Al3GaN4 in R3m, no. 160, 12 GPa by G0W0+BSE -> index of refraction n at a wavelength of 589 nm accounting for electron-hole attraction 2.197